Calculated properties

Formula; Symmetry; Case; Theory; Remark; Result
C (carbon); Fd-3m; F_C, S = 3/2 center, net charge 0, symmetry ~C3v; PBEsol on HSE06 geometries; "a state with opposed spins is lower; not HSE06's ground state"; "total spin-up minus spin-down population of the C atoms 2.80 electrons; total spin-up minus spin-down population of the F atoms 0.20 electrons"
4H-silicon carbide; -; V_Si-Cl_C, 4H, charge state 0, S = 1/2, hexagonal C and quasi-cubic Si sites, approximately C1 symmetry; PBEsol on HSE06 geometries; -; "total spin-up minus spin-down population of the C atoms 0.91 electrons; total spin-up minus spin-down population of the Cl atoms 0.01 electrons; total spin-up minus spin-down population of the Si atoms 0.07 electrons"
α-quartz SiO2; P3221; C on O's site next to P on Si's site, charge +1, spin 1, about C1 symmetry; hybrid DFT (HSE06); -; "total spin-up minus spin-down population of the C atoms 1.67 electrons; total spin-up minus spin-down population of the O atoms 0.24 electrons; total spin-up minus spin-down population of the P atoms 0.06 electrons; total spin-up minus spin-down population of the Si atoms 0.02 electrons"
β-silicon nitride; P6_3/m; C_Si, q = +1, S = 1/2, approximate Cs symmetry; r2SCAN on HSE06 geometries; -; "total spin-up minus spin-down population of the C atoms 0.00 electrons; total spin-up minus spin-down population of the N atoms 0.99 electrons; total spin-up minus spin-down population of the Si atoms 0.01 electrons"
m-zirconia; -; V_O-C_O, defect charge +1, S = 1/2, O positions (4 × Zr, d_avg = 2.21 Å) and (3 × Zr, d_avg = 2.09 Å), ~C1 point symmetry; r2SCAN on HSE06 geometries; this charge is never the stable one; "total spin-up minus spin-down population of the C atoms 0.68 electrons; total spin-up minus spin-down population of the O atoms 0.21 electrons; total spin-up minus spin-down population of the Zr atoms 0.11 electrons"
baddeleyite-type hafnium oxide; -; C_O-C_O, defect charge +1, S = 1/2, O positions (3 × Hf, d_avg = 2.08 Å) and (3 × Hf, d_avg = 2.08 Å), ~C1 point symmetry; r2SCAN on HSE06 geometries; -; "total spin-up minus spin-down population of the C atoms 0.52 electrons; total spin-up minus spin-down population of the Hf atoms 0.30 electrons; total spin-up minus spin-down population of the O atoms 0.18 electrons"
Si (silicon); -; N_i-C_i, q = 0, S = 1/2, approximate Cs symmetry; r2SCAN on HSE06 geometries; -; "total spin-up minus spin-down population of the C atoms 0.55 electrons; total spin-up minus spin-down population of the N atoms 0.00 electrons; total spin-up minus spin-down population of the Si atoms 0.45 electrons"
sinoite (disilicon dinitride oxide); -; V_O-C_N, charge state +2, total spin 1/2, approximate point group C1; hybrid DFT (HSE06); -; "total spin-up minus spin-down population of the C atoms 0.80 electrons; total spin-up minus spin-down population of the N atoms 0.09 electrons; total spin-up minus spin-down population of the O atoms 0.06 electrons; total spin-up minus spin-down population of the Si atoms 0.06 electrons"
MgO; Fm-3m; C on O's site, charge -1, spin 1/2, about D3d symmetry; hybrid DFT (HSE06); -; "total spin-up minus spin-down population of the C atoms 0.70 electrons; total spin-up minus spin-down population of the Mg atoms 0.17 electrons; total spin-up minus spin-down population of the O atoms 0.13 electrons"